r2SCAN predicts that YAgO2 (yttrium silver oxide) (space group R-3m) has an atomic volume of 16.5 A^3/atom.
PBE predicts that LiGa2SbO6 (space group R3) has an atomic volume of 10.5 A^3/atom.
r2SCANh predicts that BaCaO2 (barium calcium oxide) (space group R-3m) has an atomic volume of 17.2 A^3/atom.
r2SCAN predicts that YThB2N2 (space group C2/m) has an atomic volume of 12.7 A^3/atom.